DFT results

At the hybrid DFT (HSE06) level, Na6O(SeO4)2 (Fm-3m, #225) shows a calculated Eg of 3.31 eV.

At the DFT (r2SCAN) level, Ca2AgZn3 (Cm, #8) shows a width of the hyperbolic region of 0.00 eV and an average interband dielectric loss factor ε″ over the 800–2500 nm band of 41.

At the r²SCAN+rVV10 level, BiSbO3 (R-3, #148) shows a density-of-states mass of conduction electrons of 1.9 m₀, an effective density of states in the conduction band at 300 K of 6.8e+19 cm^-3, an energy of the next conduction band above the lowest one of 0.25 eV, an effective mass of holes of 1.3 m₀, a density of states effective mass of holes of 1.3 m₀ and an effective density of states in the valence band at 300 K of 3.9e+19 cm^-3.

At the hybrid DFT (HSE06) level, Sr4FeOsO8 (Cmmm, #65) shows a calculated Eg of 2.24 eV.